Computed values

Task: estimate the PBEsol result for Au2CuAgIn4Te8 (Amm2) (+2% biaxial strain in the (001) plane).
Answer: calculated band gap 0.00 eV

Task: estimate the rMS-RPBEl result for LaMnIn5 intermetallic (P4/mmm, No. 123) (biaxial ε_∥ = +1%, (100) plane).
Answer: magnetic moment per atom 0.45 μB per atom